Calculated properties

compound; space group; theory; Hill shear modulus [GPa]; aggregate Young's modulus Y (VRH) [GPa]; stiffness matrix element C11 [GPa]; stiffness matrix element C12 [GPa]; stiffness matrix element C13 [GPa]; stiffness matrix element C33 [GPa]
rhombohedral ScInC3N6; #161; MACE-MPA-0 (machine-learned potential); 28.31; 75.52; 78.18; 43.56; 64.93; 313.8